Computed values

MACE-MPA-0 (machine-learned potential) run on rhombohedral Li2HfTeO6 in R3, no. 146, v_{O}[0] defect (4-fold site), 70-atom cell, from the pure elements finished: E_f = 2.91 eV